Calculated properties

Calculations on orthorhombic Ta$_3$CN$_2$ (Amm2) with r²SCAN (remark: doubtful: it includes the strain energy of another functional's geometry) yield a formation energy from the elements of -1.0 eV per atom.
Calculations on monoclinic Nb$_2$Ti$_3$CN$_4$ (Cm) with vdW-DF-cx (remark: doubtful: it includes the strain energy of another functional's geometry) yield a formation energy from the elements of -1.7 eV per atom.
With PBEsol, we obtain for Ga2AlP3 (Cc) a formation energy from the elements of -0.5 eV per atom.
With PET-OMAD-S (machine-learned potential), we obtain for a 2D form of rhombohedral Y$_2$GeI$_2$ (R-3m) (thickness 1 layer) (remark: doubtful: it includes the strain energy of another functional's geometry) a formation energy from the elements of -1.4 eV per atom.
With LDA, we obtain for monoclinic hafnium tungsten molybdenum nitride HfW$_2$MoN$_4$ (Pm) a formation energy from the elements of -1.0 eV per atom.
With PBEsol, we obtain for Si3Sn2C (P321) a formation energy from the elements of 0.2 eV per atom.
Calculations on cubic ordered Sn$_{0.625}$Si$_{0.375}$ (P-43m) with LDA yield a formation energy from the elements of 0.1 eV per atom.
With LDA, we obtain for ZnRh2O4 (Fd-3m) (remark: doubtful: it includes the strain energy of another functional's geometry) a formation energy from the elements of -1.2 eV per atom.